Q: What does PBEsol give for Bi1 Ca4 Cl1 Se2 (I4/mmm, No. 139)?
A: The ΔEf is -1.71 eV per atom.

Task: estimate the SevenNet-l3i5 (machine-learned potential) result for Bi2 N2 O1 S1 Th4 (C222, No. 21) ((100) in-plane biaxial strain of +1%).
Answer: cell volume per atom 23.6 Å³/atom

Task: estimate the HSE06 result for calcium lanthanum iridium arsenide (CaLaIr4As4) (P4/mmm, No. 123) (remark: doubtful: it includes the strain energy of another functional's geometry).
Answer: ΔEf -0.80 eV per atom

Q: What does r2SCAN give for Co2 Cu2 O6 Te1 (C2/m, No. 12)?
A: The density ρ is 5.486 g/cm³, the average nearest-neighbor distance is 1.899 Å, the cell length a is 5.344 Å, the unit-cell edge length b is 9.227 Å, the unit-cell edge length c is 5.963 Å and the conventional-cell β is 105.3 deg.

Q: What does GLLB-SC give for wurtzite AlP (P63mc)?
A: The electron effective mass is 0.33 m0.

Q: What does PBEsol give for Ge1 Li1 N1 O1 (Pmmn, No. 59)?
A: The elastic Debye temperature θD is 740.2 K.

Q: What does PET-OMat-S (machine-learned potential) give for intermetallic FeCoNi2 (I4/mmm, No. 139) ((001) in-plane biaxial strain of +1.2%)?
A: The cell volume per atom is 11.1 Å³/atom.

Q: What does MACE-MPA-0 (machine-learned potential) give for ordered Ba0.5Sr0.5Co2P4 (P4/mmm, No. 123) (at 3 GPa)?
A: The cell volume per atom is 16.6 Å³/atom.

Task: estimate the CHGNet 0.3.0 (machine-learned potential) result for Mg5PdIn2 (I4/mmm) (-1% biaxial strain in the (001) plane).
Answer: cell volume per atom 20.4 Å³/atom

Q: What does MACE-MPA-0 (machine-learned potential) give for silver barium iron nitride (AgBa2Fe2N3) (Cc, No. 9) (remark: without LO-TO splitting)?
A: The top zone-centre optical mode is 500 cm^-1.

Q: What does PBEsol give for intermetallic Fe2CoMn3 (P2/m, No. 10) (remark: not the ground state; doubtful)?
A: The cell volume per atom is 10.1 Å³/atom.

Task: estimate the PBEsol result for scandium aluminum oxide (Sc9Al3O2) (P-3m1, No. 164) (-3.6% strain applied along the [11-20] axis) (remark: doubtful: the average over energy may be far from the value at the Fermi level itself, and can even change the other way).
Answer: mean density of states in a window of roughly ±0.4 eV centred on EF 0.828 states/eV per atom

Q: What does rVV10 give for elemental chlorine (Cl) (Pbca, No. 61) (at 4 GPa) (remark: doubtful: it relaxed to a cell whose proportions differ from the given one's by over 8%)?
A: The electron effective mass is 0.92 m0.

Task: estimate the MACE-MPA-0+D3(BJ) (machine-learned potential) result for Ca3Al2O6 (I4/mmm).
Answer: lowest ω_opt(Γ) (< 0 if imaginary) 128.1 cm^-1

Q: What does r2SCAN give for CsSb (P21/c)?
A: The ΔEf is -0.61 eV per atom.

Task: estimate the HSE06 result for InAlSe2 (I-42d) (at 0.5 GPa).
Answer: electron effective mass 0.33 m0

Q: What does r²SCAN+D3(BJ) give for ordered ZrS0.2Se1.6Te0.2 (P3m1, No. 156)?
A: The mean density of states in a window of roughly ±0.4 eV centred on EF is 0.177 states/eV per atom.

Q: What does mTASK give for Sb3 Sc1 Se4 Te2 (Cm, No. 8) (-1% strain applied along the [010] axis)?
A: The computed band gap is 1.21 eV.

Q: What does HSE06 give for hemusite (Cu6SnMoS8)?
A: The computed band gap is 1.77 eV.

Task: estimate the r2SCAN result for intermetallic Ru3Ni5 (Cmmm, No. 65).
Answer: cell volume per atom 11.7 Å³/atom

Task: estimate the SevenNet-l3i5 (machine-learned potential) result for rubidium copper bismuth arsenide (Rb5CuBiAs) (R3m, No. 160).
Answer: K0 14 GPa

Q: What does HSE06 give for sodium copper vanadium sulfide (NaCu2VS4) (P-42m, No. 111) (+1.2% strain applied along the [110] axis)?
A: The computed direct band gap is 2.192 eV, the E(ε) − E(0) is 0.357 meV atom⁻¹ and the uniaxial stress (+ tensile, − compressive) is 0.487 GPa.

Q: What does HSE06 give for strontium nickel phosphide (Sr4Ni3P) (Pmm2, No. 25)?
A: The mean density of states in a window of roughly ±0.2 eV centred on EF is 0.386 states/eV per atom.

Task: estimate the MS0 result for ordered Ta0.25Nb0.75Ni2Cu (Fmm2, No. 42) (at 2.5 GPa).
Answer: computed band gap 0.00 eV